formula & system & method & remark & segregation energy relative to the equivalent site in bulk RuAl (negative if bound), most stable site [eV] \\
\hline
manganese incorporated on ruthenium sites at the Σ9 symmetric tilt GB (plane (221), rotation axis [1-10]) in CsCl-type RuAl & 1.25 solute atoms per nm² & r2SCAN & not checked against measurements & -0.35 \\